MACE-MPA-0 (machine-learned potential) gives Al₃CoCu [P3m1, trigonal] a ΔEf of -0.40 eV/atom.

rev-vdW-DF2 predicts that PdPtSe₃Te [P2₁, monoclinic] has a ΔEf of -0.23 eV/atom.

DFT-PBEsol gives As₂Ga₄PSb [Pmm2, orthorhombic] a ΔEf of -0.26 eV/atom.

PET-OMat-S (machine-learned potential) gives CNTi₃W [Imm2, orthorhombic] a ΔEf of -0.83 eV/atom.